## 4H-SiC (space group P6₃mc, #186), Sc–As defect pair (Sc(Si)–As(Si)), 4H polytype, charge +1, spin 1/2, on the hexagonal site of Si and the quasi-cubic site of Si, about Cs symmetry, nucleus: Si with 4 C at 1.86 to 1.90 Å, 1.88 Å from the atom with the most spin
PBEsol on HSE06 geometries results
remark: the isotropic part lacks core polarization
isotropic hyperfine interaction with the ²⁹Si nucleus: 14.9 MHz
²⁹Si dipolar hyperfine coupling T (A∥ = a_iso + 2T): 0.10 MHz

## diamond cubic Si (space group Fd3̄m, #227), Cr–Au defect pair (Crᵢ–Au(Si)), charge +1, spin 1, about C3v symmetry, nucleus: Si with 4 Si at 2.35 to 2.36 Å, 8.21 Å from the atom with the most spin, mean of 3 alike
PBEsol on HSE06 geometries results
remark: may be spin-contaminated; the isotropic part lacks core polarization
isotropic hyperfine interaction with the ²⁹Si nucleus: 4.37 MHz
²⁹Si dipolar hyperfine coupling T (A∥ = a_iso + 2T): 1.33 MHz